## a free-standing (100) film of 6 cation layers cut from polar orthorhombic (Pca21) Hf0.5Zr0.5O2, polar axis c, Hf and Zr in alternate planes, 1×2 cell, bare, doped with 2 Sc for Hf and 1 O vacancy per 51 Å² cell, dopants in the outermost cation layer at the face with the lower vacuum level before doping
r²SCAN+rVV10 results
remark: not checked against measurements
mean effective co-ordination number of scandium: 4.05
average Sc bond length: 1.985 angstrom
average q_Bader(Sc): 2.04 e
shortest Sc–Sc distance: 3.69 angstrom
minimum Sc–oxygen vacancy separation: 2.42 angstrom
mean change of the bond vectors well away from the dopants: 0.01 angstrom

## gaseous P(iPr)3, name: triisopropylphosphine
binary-encounter-Bethe (BEB) theory on Hartree-Fock orbitals with an ωB97M-V threshold results
remark: not checked against measurements
total electron-impact ionization cross section at 8 eV: 0.0228 Å²
total electron-impact ionization cross section at 10 eV: 0.626 Å²
total electron-impact ionization cross section at 12 eV: 1.37 Å²
total electron-impact ionization cross section at 15 eV: 3.56 Å²
total electron-impact ionization cross section at 20 eV: 9.69 Å²
total electron-impact ionization cross section at 30 eV: 18.8 Å²

## Al₂O₃ (amorphous) on In₂O₃(001) (bixbyite), added Fe atom (bonded to 6 O at 2.01 to 2.18 Å; 3.7 Å into the bixbyite In2O3 from the interface) at Fe on In's site with added H (charge +1; spin moment 5 μB; 3.8 Å into the bixbyite In2O3 from the interface) in a stack
hybrid DFT (HSE06) results
remark: one small model of the interface
IAO-derived net atomic charge q(Fe) in the ground state: 1.85 e

## clean monoclinic HfO₂(1̄11), reaction Si2Cl6 → SiCl3* + SiCl3* (dissociative adsorption; SiCl3 = trichlorosilyl), 1.31 nm² cell
r²SCAN+rVV10 results
zero-point-energy change from the separated reactants to the product: 0.04 eV

## V_As near the HfO₂/GaAs(110) interface, 5.0 Å into the GaAs from interface 1, the upper (110) face of GaAs against HfO2, at a site bonded to 4 Ga
hybrid DFT (HSE06) results
remark: one site in one model; a metastable level; this method missed its lab check
+1/0 CTL referenced to the VBM of amorphous HfO₂: 4.22 eV
conduction band minimum of amorphous HfO₂ minus the (+1/0) charge transition level: 1.34 eV
thermodynamic charge transition level ε(0/-1) referenced to the GaAs valence band maximum: 0.71 eV
trap level (0/-1) below EC of GaAs: 0.54 eV
0/-1 CTL referenced to the VBM of amorphous HfO₂: 4.14 eV
conduction band minimum of amorphous HfO₂ minus the (0/-1) charge transition level: 1.42 eV

## 2H-WSe2 (P63/mmc) with F on 1% of the Se sites (3.2×10²⁰ cm⁻³), bulk layered crystal, periodic array of neutral dopants, at the undoped r2SCAN+rVV10 lattice, site symmetry m, no spin-orbit coupling
LAK on r²SCAN+rVV10 geometries results
remark: not checked against measurements; another form is close in energy, and other methods may prefer it
calculated average majority-spin in-gap impurity band energy relative to the VBM: 0.21 eV
calculated lower edge of the majority-spin in-gap impurity band relative to the VBM: 0.21 eV
calculated in-gap IB maximum, E_max − Ev (majority spin): 0.22 eV
electron filling of the in-gap majority-spin dopant band: 100 %
weight of the majority-spin in-gap impurity states on the F site: 6 %
fraction of the majority-spin in-gap impurity band localized on the nearest neighbors of F: 60 %

## InGaZnO₄ with an amorphous structure, Zn atom (bonded to 4 O; 3.80 Å from the defect) at an O vacancy with one H 2.2 Å away (charge -1; as H on metal; the missing O was bonded to 1 In, 1 Ga and 1 Zn; the metals nearest to the vacant site are In at 1.6 Å, Ga at 1.7 Å, Zn at 2.5 Å, Zn at 2.7 Å and Ga at 3.7 Å)
DFT (r2SCAN) results
remark: such values missed their lab check; a learned potential made the glass; metals trap two of the electrons, and in HSE06 such forms are almost never as stable as charge +1
⁶⁷Zn quadrupole coupling C_Q (eQV_zz/h): 20.9 MHz
quadrupolar asymmetry: 0.59

## α-quartz SiO₂(101̄0) at 7.6 vicinal silanol groups/nm², etch step (*O)3SiF + HF(g) + HF(g) → (*O)2SiF2 + *OH + HF(g) (HF breaking the Si-O back bond, with a second HF as the proton's relay), 1.31 nm² cell
r²SCAN+rVV10 results
remark: the reference surface relaxed to a lower form
Si-F distance at the transition state (a bond that the reaction forms): 1.99 Å
F-H distance at the transition state (a bond that the reaction forms): 1.23 Å
O-H distance at the transition state (a bond that the reaction forms): 1.14 Å
F···H distance in the TS, shorter of the two bonds that break: 1.07 angstrom
transition-state F-H bond length, longer of the two bonds broken: 1.24 angstrom
scissile Si–O bond length in the transition structure: 1.78 angstrom